Q: What does r2SCAN+rVV10 give for manganese ditelluride (No. 164)?
A: The lowest optical phonon at the zone centre (negative if imaginary) is 83.07 cm⁻¹.

Task: estimate the PET-OMat-S (machine-learned potential) result for AgCdGaSe$_{3}$ (No. 8) (on the lattice of AgCdInSe3).
Answer: lowest optical phonon at the zone centre (negative if imaginary) 38.84 cm⁻¹